First-principles data

## Ir5Ni in Cmmm
SevenNet-l3i5 (machine-learned potential) results
wavenumber of the lowest-lying optical phonon at the Brillouin zone centre (negative if imaginary): 68.45 cm-1